Crystal; System; Method; Remark; Result
(CH3)2NNH2 adsorbed on Mo(110) with a precoverage of 10.7 NH nm⁻²; 1.12 nm² cell; RPBE//rev-vdW-DF2; the same calculation in rev-vdW-DF2 missed its lab check on clean surfaces; E_ads (negative if bound) 0.00 eV
CH3 adsorbed on the MeCp-precovered Ru(0001) surface (1.9 MeCp/nm²); 1.59 nm² cell; RPBE//rev-vdW-DF2; the same calculation in rev-vdW-DF2 missed its lab check on clean surfaces; E_ads (negative if bound) -1.55 eV
RhH(CO)4 adsorbed on Rh(111) precovered with 7.9 O per nm²; 1.01 nm² cell; rev-vdW-DF2; "this method missed its lab check on clean surfaces; a ligand is bound by another atom than usual; the layer rearranges into a higher form than its reference, and a lower one may exist; an adsorbed state may be short-lived; it may split as it lands; the search may have missed a lower arrangement of the layer"; E_ads (negative if bound) -1.71 eV
ClF3 adsorbed on aminated monoclinic HfO2(001), with 3.8 bridging NH2 and 3.8 bridging OH per nm²; coverage 0.95 per nm², intact; r2SCAN+rVV10; "not checked against measurements; the surface is metastable, as it has a lower form; at best metastable, as a reacted form is lower in r2SCAN+rVV10"; adsorption energy E_ads (negative = exothermic) -0.88 eV
Al(CH2CHCH2)(CH3)2 adsorbed on Al-terminated NiAl(100); -; RPBE//rev-vdW-DF2; the same calculation in rev-vdW-DF2 missed its lab check; "E_ads (negative if bound) -1.39 eV; formation energy (reference species: Al(s), CH4(g), H2(g)) 3.65 eV"
O2 on the GaN(0001) surface with three Cl atoms per four top-layer Ga; coverage 0.95 per nm², intact; ωB97M-V//r2SCAN+rVV10; "not checked against measurements; the slab has an unscreened polarization field"; adsorption energy E_ads (negative = exothermic) -0.11 eV
Ru(C6H6)(chd) adsorbed on Al/Ru-terminated RuAl(110); chd: 1,3-cyclohexadiene; RPBE//rev-vdW-DF2; the same calculation in rev-vdW-DF2 missed its lab check; "E_ads (negative if bound) 0.39 eV; formation energy (reference species: Ru(s), CH4(g), H2(g)) 15.72 eV"